Computed values

Ba-Zn-Ga compound BaZnGa [Imm2, No. 44]
functional: r2SCAN
450 nm reflectance: 53 %
550 nm reflectance: 56 %
633 nm reflectance: 55 %
650 nm reflectance: 55 %

Ti-Ni-Al compound Ti3Ni4Al2 [P-3m1, No. 164]
functional: r2SCAN
450 nm reflectance: 52 %
550 nm reflectance: 49 %
633 nm reflectance: 46 %
650 nm reflectance: 46 %

Sc-Ni-Zn-Ga compound Sc2Ni4ZnGa3 [P-4m2, No. 115]
functional: r2SCAN
450 nm reflectance: 52 %
550 nm reflectance: 49 %
633 nm reflectance: 54 %
650 nm reflectance: 55 %

Ta-Nb-W compound TaNb2W [P2/m, No. 10]
functional: r2SCAN
450 nm reflectance: 53 %
550 nm reflectance: 55 %
633 nm reflectance: 55 %
650 nm reflectance: 56 %

lanthanum platinum silicide (La2Pt6Si) [C2/m, No. 12]
functional: r2SCAN
450 nm reflectance: 50 %
550 nm reflectance: 55 %
633 nm reflectance: 59 %
650 nm reflectance: 59 %

HfTa14Nb [Cmmm]
functional: r2SCAN
450 nm reflectance: 40 %
550 nm reflectance: 35 %
633 nm reflectance: 61 %
650 nm reflectance: 66 %

La-Co-Sn-Bi compound La4CoSnBi [Cmcm, No. 63]
functional: r2SCAN
450 nm reflectance: 41 %
550 nm reflectance: 46 %
633 nm reflectance: 45 %
650 nm reflectance: 44 %

lanthanum platinum germanide (La2Pt8Ge) [Amm2, No. 38]
functional: r2SCAN
450 nm reflectance: 53 %
550 nm reflectance: 58 %
633 nm reflectance: 62 %
650 nm reflectance: 62 %

lithium tantalum hydride (LiTaH4) [P4/mmm, No. 123]
functional: r2SCAN
450 nm reflectance: 39 %
550 nm reflectance: 49 %
633 nm reflectance: 49 %
650 nm reflectance: 49 %

palladium selenide (Pd2Se3) [R-3c, No. 167]
functional: r2SCAN
450 nm reflectance: 63 %
550 nm reflectance: 60 %
633 nm reflectance: 56 %
650 nm reflectance: 55 %

Mg-Ag-Zn compound Mg3Ag4Zn2 [C2/m, No. 12]
functional: r2SCAN
450 nm reflectance: 63 %
550 nm reflectance: 55 %
633 nm reflectance: 53 %
650 nm reflectance: 62 %

Ir3Si2 [P-3m1]
functional: r2SCAN
450 nm reflectance: 46 %
550 nm reflectance: 45 %
633 nm reflectance: 43 %
650 nm reflectance: 43 %

Bi2Ta3S6 [P63/mcm]
functional: r2SCAN
450 nm reflectance: 35 %
550 nm reflectance: 32 %
633 nm reflectance: 36 %
650 nm reflectance: 36 %

Mg-Ru-Rh-Sn compound MgRuRhSn [F-43m, No. 216]
functional: r2SCAN
450 nm reflectance: 43 %
550 nm reflectance: 47 %
633 nm reflectance: 48 %
650 nm reflectance: 48 %

V-Mo-Mn compound V2MoMn3 [P4/mmm, No. 123]
functional: r2SCAN
450 nm reflectance: 48 %
550 nm reflectance: 48 %
633 nm reflectance: 49 %
650 nm reflectance: 50 %

La-Sc-Zr compound LaSc2Zr [R3m, No. 160]
functional: r2SCAN
450 nm reflectance: 63 %
550 nm reflectance: 62 %
633 nm reflectance: 62 %
650 nm reflectance: 62 %

BaAgZn [P63/mmc]
functional: r2SCAN
450 nm reflectance: 62 %
550 nm reflectance: 66 %
633 nm reflectance: 69 %
650 nm reflectance: 69 %

Sn5SbTe4 [I4/mmm, No. 139]
functional: r²SCAN+rVV10
450 nm reflectance: 74 %
550 nm reflectance: 72 %
633 nm reflectance: 78 %
650 nm reflectance: 78 %

calcium ruthenium boride (CaRu4B4) [P42/nmc, No. 137]
functional: r2SCAN
450 nm reflectance: 52 %
550 nm reflectance: 53 %
633 nm reflectance: 59 %
650 nm reflectance: 59 %

lanthanum gallium antimonide (La2GaSb4) [P-4m2, No. 115]
functional: r²SCAN+rVV10
450 nm reflectance: 48 %
550 nm reflectance: 47 %
633 nm reflectance: 43 %
650 nm reflectance: 43 %

magnesium titanium cobalt boride (Mg2TiCo5B2) [P4/mbm, No. 127]
functional: r2SCAN
450 nm reflectance: 46 %
550 nm reflectance: 54 %
633 nm reflectance: 52 %
650 nm reflectance: 51 %

Ca2Au6Si3 [P-62m]
functional: r2SCAN
450 nm reflectance: 52 %
550 nm reflectance: 57 %
633 nm reflectance: 64 %
650 nm reflectance: 64 %

palladium silver germanide (Pd8AgGe2) [Immm, No. 71]
functional: r2SCAN
450 nm reflectance: 56 %
550 nm reflectance: 61 %
633 nm reflectance: 65 %
650 nm reflectance: 66 %

Y2Ag3Sn [Fmmm]
functional: r2SCAN
450 nm reflectance: 39 %
550 nm reflectance: 48 %
633 nm reflectance: 55 %
650 nm reflectance: 56 %

Sc2Pd2GaAl3 [Cm]
functional: r2SCAN
450 nm reflectance: 48 %
550 nm reflectance: 54 %
633 nm reflectance: 56 %
650 nm reflectance: 56 %

SrFeAl3 [Pm-3m]
functional: r2SCAN
450 nm reflectance: 47 %
550 nm reflectance: 48 %
633 nm reflectance: 45 %
650 nm reflectance: 44 %

zirconium thallium sulfide (Zr3TlS) [Cmcm, No. 63]
functional: r2SCAN
450 nm reflectance: 48 %
550 nm reflectance: 50 %
633 nm reflectance: 52 %
650 nm reflectance: 52 %

NiPdNbTe3 [P21/m]
functional: r²SCAN+rVV10
450 nm reflectance: 46 %
550 nm reflectance: 45 %
633 nm reflectance: 45 %
650 nm reflectance: 45 %

HfPt2Zn3 [P6/mmm]
functional: r2SCAN
450 nm reflectance: 47 %
550 nm reflectance: 47 %
633 nm reflectance: 61 %
650 nm reflectance: 64 %

Mg-Ga-Sn compound Mg2GaSn3 [P4/mmm, No. 123]
functional: r2SCAN
450 nm reflectance: 81 %
550 nm reflectance: 81 %
633 nm reflectance: 82 %
650 nm reflectance: 83 %

Y-Hf-Pt compound YHf2Pt2 [I4/mmm, No. 139]
functional: r2SCAN
450 nm reflectance: 37 %
550 nm reflectance: 46 %
633 nm reflectance: 48 %
650 nm reflectance: 50 %

strontium palladium oxide (Sr2PdO4) [I4/mmm, No. 139]
functional: r2SCAN
450 nm reflectance: 14 %
550 nm reflectance: 19 %
633 nm reflectance: 26 %
650 nm reflectance: 27 %